Computed values

formula	case	method	d(Al_ads–Rh_surf), shortest [Å]	shortest Al-Al bond length at the adsorbate/surface interface [Å]	d(H_ads–Rh_surf), shortest [Å]	d(Al–N) in the adsorbate [Å]	longest carbon-nitrogen bond length in the adsorbate [Å]	longest aluminum-hydrogen bond length in the adsorbate [Å]
AlH3(N(CH3)3) on Al/Rh-terminated RhAl(110) with 3.0 CH2CHCH2 nm⁻² preadsorbed	1.01 nm² cell	rev-vdW-DF2	2.50	2.72	1.69	2.09	1.49	1.84